Computed values

Q: What does r²SCAN+rVV10 give for rhombohedral Li2MoBr6 [R-3, No. 148]?
A: The volume is 25.1 Å³ per atom.